First-principles data

| Formula | Case | Theory | Remark | O 1s XPS binding energy shift (initial-state approximation) referenced to the mean of all O sites in the defect-free film [eV] | O 1s binding energy shift in the initial-state approximation, relative to the same atom without the defect [eV] |
|---|---|---|---|---|---|
| a-InGaZnO4 obtained at a quenching rate of 3 K ps⁻¹ | O atom (bonded to 4 In; 3.32 Å from the defect) at interstitial H (charge +1; as a hydroxyl; nearest metals Ga at 2.5 Å, Ga at 2.6 Å, In at 2.6 Å, In at 2.7 Å and In at 2.7 Å) | DFT (r2SCAN) | not checked against measurements; a learned potential made the glass; without the cell's charged background, about 0.2 eV higher per unit of positive charge; with the core hole its sign may differ | 0.04 | 0.16 |